DFT results

ωB97M-V//r²SCAN+rVV10 gives the reaction Y* + In(CH3)3(g) → [1 In in Y's place]* + Y(CH3)3(g) at a top Y atom (originally bonded to 5 O) on bare bixbyite Y2O3(111) (1.94 nm² cell) (remark: not checked against measurements) a reaction energy of the conversion of 5.31 eV.